{"compound": "cesium thallium iodide CsTlI4", "space_group": "I-4", "method": "HSE", "calculated energy gap [eV]": 2.44}
{"compound": "PdPtSeBr2", "space_group": "Cm", "system": "start: r²SCAN", "method": "G0W0@r²SCAN", "minimum direct G0W0 band gap (r2SCAN starting point) [eV]": 1.66, "offset of the smallest direct gap above the band gap in G0W0 starting from r2SCAN [eV]": 0.26}
{"compound": "FeAsF6", "space_group": "R3", "method": "r²SCAN+U", "ρ [g/cm^3]": 3.76}
{"compound": "intermetallic YbTl3", "space_group": "Pm-3m", "method": "r²SCAN", "net magnetic moment μ [Bohr magnetons per atom]": 0.00}
{"compound": "Dy2TiAl3", "space_group": "R-3m", "method": "r²SCAN", "mean atomic volume [Å³ per atom]": 20.8}
{"compound": "Y2IrIn8", "space_group": "P4/mmm", "method": "isotropic Eliashberg theory in PBEsol", "superconducting T_c within the isotropic approximation to Eliashberg theory [K]": 0.0}
{"compound": "intermetallic Rh2TaSn", "space_group": "I4/mmm", "method": "GGA-PBEsol", "mean atomic volume [Å³ per atom]": 15.8}
{"compound": "sodium lithium aluminum fluoride Na2LiAlF6", "space_group": "I4_1/acd", "method": "PBE0", "heat of formation [eV per atom]": -3.31}